Within HSE06, the Sc-vacancy pair (Sc_Al–V_Al) in wurtzite AlN (net spin 1 μB at charge -2 and 0 μB at charge -3, in a metastable form at charge -2) (remark: such values missed their lab check) is found to have a relaxation energy (charge -2, from the geometry of charge -3) of 0.70 eV, a Huang Rhys factor (charge -2, from the geometry of charge -3) of 13, an effective phonon energy (charge -2, along the -2/-3 configuration coordinate) of 44 meV, a relaxation energy (charge -3, from the geometry of charge -2) of 0.85 eV, a Huang Rhys factor (charge -3, from the geometry of charge -2) of 16 and an effective phonon energy (charge -3, along the -2/-3 configuration coordinate) of 47 meV.
Within r2SCAN, substitutional Be on the Al site (Be_Al) in alpha-Al2O3 (net spin 3 μB at charge +2 and 2 μB at charge +1) (remark: the spin is unsure; one charge would lose its carrier to a band; from an extrapolated curve; such values missed their lab check) is found to have a relaxation energy (charge +2, from the geometry of charge +1) of 0.60 eV and a Huang Rhys factor (charge +2, from the geometry of charge +1) of 8.2.
The F-Mn pair (F_N–Mn_Ga) in wurtzite GaN (space group P63mc) (net spin 4 μB at charge 0 and 5 μB at charge -1) was studied in HSE06 (remark: one charge is never the lowest (negative U); may be a broken-symmetry spin state; it has rearranged away from the named sites; from an extrapolated curve; such values missed their lab check), where its relaxation energy (charge -1, from the geometry of charge 0) equals 0.96 eV and its Huang Rhys factor (charge -1, from the geometry of charge 0) equals 39.
Al on Ga's site next to a vacancy of O in beta-Ga2O3 (space group C2/m) (on the O site with 3 Ga neighbours at a mean 1.91 Å and the Ga site with 6 O neighbours at a mean 2.00 Å, net spin 1 μB at charge +1 and 0 μB at charge 0, in a metastable form at charge 0) was studied in r2SCAN (remark: one charge is never the lowest (negative U); the pair isn't bound at some charges; such values missed their lab check), where its relaxation energy (charge +1, from the geometry of charge 0) equals 1.56 eV, its Huang Rhys factor (charge +1, from the geometry of charge 0) equals 57, its effective phonon energy (charge +1, along the +1/0 configuration coordinate) equals 24 meV, its relaxation energy (charge 0, from the geometry of charge +1) equals 1.14 eV, its Huang Rhys factor (charge 0, from the geometry of charge +1) equals 42 and its effective phonon energy (charge 0, along the +1/0 configuration coordinate) equals 22 meV.
Within HSE06, Be on Si's site in 3C-SiC (space group F-43m) (net spin 1 μB at charge -1 and 0 μB at charge -2) (remark: such values missed their lab check) is found to have a relaxation energy (charge -1, from the geometry of charge -2) of 0.53 eV, a Huang Rhys factor (charge -1, from the geometry of charge -2) of 9.0, an effective phonon energy (charge -1, along the -1/-2 configuration coordinate) of 54 meV, a relaxation energy (charge -2, from the geometry of charge -1) of 0.74 eV, a Huang Rhys factor (charge -2, from the geometry of charge -1) of 9.5 and an effective phonon energy (charge -2, along the -1/-2 configuration coordinate) of 74 meV.
Within HISS, the Sn-O pair (Sn_In–O_i) in InGaZnO4 (indium gallium zinc oxide) (space group P2/m) (with its cations ordered, on the In site with 6 O neighbours at a mean 2.19 Å, net spin 1 μB at charge 0 and 0 μB at charge -1) (remark: one charge is never the lowest (negative U); it has rearranged away from the named sites; the pair isn't bound at some charges; such values missed their lab check) is found to have a relaxation energy (charge 0, from the geometry of charge -1) of 1.10 eV and a relaxation energy (charge -1, from the geometry of charge 0) of 2.20 eV.
Within DD-r²SCAN, Ge on Si's site next to interstitial Si in diamond cubic Si (space group Fd-3m) (net spin 0 μB at charge +2 and 1 μB at charge +1) (remark: one charge is never the lowest (negative U); such values missed their lab check) is found to have a relaxation energy (charge +2, from the geometry of charge +1) of 0.40 eV, a Huang Rhys factor (charge +2, from the geometry of charge +1) of 20, an effective phonon energy (charge +2, along the +2/+1 configuration coordinate) of 20 meV, a relaxation energy (charge +1, from the geometry of charge +2) of 0.21 eV, a Huang Rhys factor (charge +1, from the geometry of charge +2) of 11 and an effective phonon energy (charge +1, along the +2/+1 configuration coordinate) of 19 meV.
Within r2SCAN, the C-C pair (C_Si–C_Si) in beta-Si3N4 (net spin 1 μB at charge +1 and 0 μB at charge 0, in a metastable form at charge 0) (remark: the pair isn't bound at some charges; from an extrapolated curve; such values missed their lab check) is found to have a relaxation energy (charge +1, from the geometry of charge 0) of 0.89 eV and a Huang Rhys factor (charge +1, from the geometry of charge 0) of 11.
Substitutional Ag on the Si site (Ag_Si) in low quartz (SiO2) (net spin 1 μB at charge 0 and 0 μB at charge -1) was studied in DD-r²SCAN (remark: a lower electronic state was found; such values missed their lab check), where its relaxation energy (charge 0, from the geometry of charge -1) equals 1.66 eV and its relaxation energy (charge -1, from the geometry of charge 0) equals 2.31 eV.
Substitutional Ni on the Y site (Ni_Y) in cubic Y2O3 (space group Ia-3) (on the Y site with 6 O neighbours at a mean 2.28 Å, net spin 2 μB at charge -1 and 1 μB at charge -2, in a metastable form at charge -1) was studied in HISS (remark: such values missed their lab check), where its relaxation energy (charge -1, from the geometry of charge -2) equals 1.62 eV and its relaxation energy (charge -2, from the geometry of charge -1) equals 1.72 eV.
Substitutional Mg on the Ge site (Mg_Ge) in quartz-type GeO2 (net spin 4 μB at charge +2 and 3 μB at charge +1, in a metastable form at charge +2 and +1) was studied in r2SCAN (remark: the same atoms are lower as another defect; one charge would lose its carrier to a band; from an extrapolated curve; such values missed their lab check), where its relaxation energy (charge +2, from the geometry of charge +1) equals 0.56 eV and its Huang Rhys factor (charge +2, from the geometry of charge +1) equals 18.